First-principles data

Crystal	Symmetry	Case	measured	Functional	Formation energy per atom [eV per atom]
RhNbO4	P-421m	-	-	HSEsol	-2.07
monoclinic SSe₇Zn₈	C2, No. 5	-	-	DFT-HSE06	-0.88
trigonal ferric oxide	P3̄1c, No. 163	-	Fe2O3 (trigonal, R-3c): formation enthalpy = -822.2 kJ/mol (293 K)	r2SCAN+U	-1.61
rhombohedral BaI₆Pt	R3̄, No. 148	no spin	-	DFT-r2SCAN	-0.86